Calculated properties

HSE06 gives the molecular O2 interstitial defect in amorphous InZnO (In/Zn = 1/2) (void-adjacent site average, EF = E_CBM, vs. O2(g)) (remark: a learned potential made the glass; not checked against measurements, and a related check on crystals missed; without dispersion) a charged-state formation energy (q = 0) of 1.53 eV.
r2SCAN+rVV10//rev-vdW-DF2 gives HfH(NH2)Cp adsorbed on Hf/N-terminated HfN(100) (remark: the same calculation in rev-vdW-DF2 missed its lab check) a ΔE_form (ref. Hf(s), CH4(g), NH3(g), H2(g)) of 2.09 eV.
HISS gives Zn on Si's site near the interface of amorphous SiO2 on amorphous InGaZnO4 (2.3 Å into the amorphous SiO2 from interface 1, at a site bonded to 4 O, Fermi level at the VBM of amorphous InGaZnO4, against hcp Zn and Si) (remark: one site in one model; a hybrid's energy for a metal is a doubtful reference; not checked against measurements) a ΔHf (q = -1) of 11.17 eV and a ΔHf (q = -2) of 14.60 eV.
r2SCAN predicts that interstitial O in amorphous In-Ga-Zn oxide (In:Ga:Zn = 1:1:2) (at a site where it rests at charge 0 as a peroxide ion, with O bonded to Ga at 1.93 Å, Zn at 2.04 Å, and O bonded to Ga at 1.89 Å, Zn at 1.97 Å, Fermi level at the conduction band minimum, against ½O2) (remark: a learned potential made the glass; not checked against measurements, and a related check on crystals missed; one site in one model; includes a lasting rearrangement of the glass; the holes would rather be in the valence band) has a charged-state formation energy (q = 0) of 0.81 eV.
r2SCAN+rVV10//rev-vdW-DF2 gives SiH3SiHSiH3 on Si-terminated NbSi2(10-12) with 9.1 Cl atoms per nm² preadsorbed (cell cross-section 1.53 nm^2) (remark: the same calculation in rev-vdW-DF2 missed its lab check on clean surfaces; the surface itself rearranges; the layer rearranges into a higher form than its reference, and a lower one may exist; the layer has a lower arrangement that the search missed; the search may have missed a lower arrangement of the layer; may include a further rebuilding of the surface) a formation energy (reference species: SiH4(g), H2(g)) of 0.18 eV.
HSE06 gives F at an interstitial site in amorphous In-Ga-Zn oxide (In:Ga:Zn = 2:3:1 at. ratio) (site where it relaxes to a fluoride ion in charge state -1, F coordinated to two In atoms at 2.12 and 2.17 Å, EF at the CBM, relative to ½F2) (remark: a learned potential made the glass; not checked against measurements; one site in one model; includes a lasting rearrangement of the glass) a charged-state formation energy (q = -1) of -2.68 eV.
rev-vdW-DF2 predicts that C2 adsorbed on Ru(10-15) precovered with 8.9 O per nm² (1.35 nm² cell) (remark: this method missed its lab check on clean surfaces; the layer rearranges into a higher form than its reference, and a lower one may exist; the search may have missed a lower arrangement of the layer) has a formation energy (reference species: CH4(g), H2(g)) of 3.25 eV and an adsorption energy difference from the bare surface (positive if weaker) of 1.33 eV.
HSE06 predicts that O_i point defect near the interface of a-HfO2 on a-InGaZnO4 (0.8 Å into the amorphous HfO2 from interface 2, bonded to 1 Hf + 1 In + 1 O at charge 0, bonded to 3 Hf + 1 In at charge -2, Fermi level at the VBM of amorphous InGaZnO4, against O2 molecules) (remark: one site in one model; not checked against measurements) has a ΔHf (q = 0) of 0.79 eV and a ΔHf (q = -1) of 3.21 eV.
RPBE//rev-vdW-DF2 gives HCO adsorbate on Ir(211) predosed with 1.6 hfac per square nanometre (1.82 nm² cell, hfac: hexafluoroacetylacetonate) (remark: the same calculation in rev-vdW-DF2 missed its lab check on clean surfaces) a formation energy relative to CH4(g), H2O(g) and H2(g) of 1.22 eV.
r2SCAN+rVV10//rev-vdW-DF2 gives NH2NH adsorbate on Rh(211) predosed with 1.7 hfac per square nanometre (1.78 nm² cell, hfac: hexafluoroacetylacetonate) (remark: the same calculation in rev-vdW-DF2 missed its lab check on clean surfaces; the layer rearranges into a higher form than its reference, and a lower one may exist; the layer has a lower arrangement that the search missed; the search may have missed a lower arrangement of the layer; the slab's lower magnetic state isn't used) a formation energy (reference species: NH3(g), H2(g)) of 0.14 eV.
HISS predicts that molybdenum substituting for aluminum near the interface of amorphous Al2O3 on amorphous InGaZnO4 (0.6 Å into the amorphous Al2O3 from interface 2, at a site bonded to 4 O, Fermi level at the VBM of amorphous InGaZnO4, against bcc Mo and fcc Al) (remark: one site in one model; includes a wider rearrangement of the stack; not converged with the cell's size; a hybrid's energy for a metal is a doubtful reference; not checked against measurements) has a ΔHf (q = +2) of -1.97 eV.
optB88-vdW//rev-vdW-DF2 gives CH2 adsorbed on Mo(110) precovered with 1.7 C6H6 per nm² (1.75 nm² cell) (remark: the same calculation in rev-vdW-DF2 missed its lab check on clean surfaces) a formation energy (reference species: CH4(g), H2(g)) of 0.26 eV.
rev-vdW-DF2 gives SiH3SiH2SiH2 adsorbed on Si-terminated tetragonal WSi2(112) precovered with 9.6 Si per nm² (1.24 nm² cell) (remark: this method missed its lab check on clean surfaces; the surface itself rearranges) a formation energy (reference species: SiH4(g), H2(g)) of -1.09 eV and an adsorption energy difference from the bare surface (positive if weaker) of -0.02 eV.
rev-vdW-DF2 gives CH3N(CH2)CHCH adsorbed on Co/Si-terminated CoSi2(110) (remark: this method missed its lab check) a formation energy relative to CH4(g), NH3(g) and H2(g) of 3.52 eV.
rev-vdW-DF2 predicts that PtCp adsorbed on Pt(111) (remark: this method missed its lab check) has a formation energy relative to Pt(s), CH4(g) and H2(g) of 5.04 eV.
r2SCAN predicts that substitutional Sn on the Si site near the Si(001) surface covered with Si4O5N2 (1.2 Å into the amorphous Si4O5N2 from interface 2, at a site bonded to 1 N + 3 O, Fermi level at the VBM of Si, against grey Sn and Si) (remark: one site in one model; not checked against measurements) has a ΔHf (q = -1) of 5.97 eV.
DD-PBE0 predicts that an O vacancy in amorphous In-Sc oxide (In:Sc = 5:1) (mean over sites, Fermi level at the conduction band minimum, against ½O2) (remark: a learned potential made the glass; not checked against measurements) has a charged-state formation energy (q = +2) of 3.30 eV.
HSE06 predicts that O_i defect in amorphous In-Ga oxide, cation ratio In:Ga = 1:1 (where, in charge state 0, a peroxide bond joins an O lying 2.00 Å from Ga and 2.16 Å from In to an O lying 2.22, 2.34 and 2.53 Å from three In atoms, EF at the conduction band bottom, referenced to half the energy of O2) (remark: a learned potential made the glass; not checked against measurements, and a related check on crystals missed; one site in one model; includes a lasting rearrangement of the glass) has a charged-state formation energy (q = -2) of -1.36 eV.
RPBE//rev-vdW-DF2 gives SiH3 adsorbed on Si-terminated IrSi(011) (axes b < a < c) precovered with 15.3 Si per nm² (1.57 nm² cell) (remark: the same calculation in rev-vdW-DF2 missed its lab check on clean surfaces; the layer is metastable) a formation energy (reference species: SiH4(g), H2(g)) of -0.57 eV.
HSE06 gives interstitial O near the interface of Al2O3 on As-terminated In0.5Ga0.5As(001) (0.4 Å into the In0.5Ga0.5As from interface 1, the upper As-terminated (001) face of In0.5Ga0.5As against Al2O3, bonded to 3 Al at charge 0, bonded to 3 Al at charge -2, Fermi level at the VBM of In0.5Ga0.5As, against O2 molecules) (remark: one site in one model; the defect moves or rebonds away from this site; not checked against measurements) a ΔHf (q = 0) of -2.80 eV.
rev-vdW-DF2 gives CF2C(O)CHC(CF3)O adsorbed on Al/Cu-terminated η2-CuAl(001) (axes b < c < a) (remark: this method missed its lab check; some starts fell apart, so it may be short-lived) a reaction energy of formation from gaseous H2O, CH4, HF and H2 of 6.74 eV.
r2SCAN+rVV10//rev-vdW-DF2 predicts that Al(CH2CHCH2)Cl on the Al-terminated (10-11) surface of Ni2Al3 (remark: the same calculation in rev-vdW-DF2 missed its lab check) has a ΔE_form (ref. Al(s), CH4(g), HCl(g), H2(g)) of 0.34 eV.
r2SCAN predicts that an In vacancy near the interface of Al2O3 on In-terminated InP(001) (9.4 Å into the InP from interface 2, the lower cation-terminated (001) face of InP against Al2O3, at a site bonded to 4 P, Fermi level at the VBM of InP, against tetragonal In) (remark: one site in one model; not checked against measurements) has a ΔHf (q = -2) of 5.32 eV and a ΔHf (q = -3) of 6.09 eV.
DD-PBE0 gives an O vacancy with one H inside, in amorphous InGeO (cation ratio In:Ge = 5:1) (site average, EF at the conduction-band edge, referenced to ½O2 and ½H2) (remark: a learned potential made the glass; not checked against measurements; some of its traps are shallow in r2SCAN, and may ionise in a larger cell) a charged-state formation energy (q = -1) of 4.17 eV.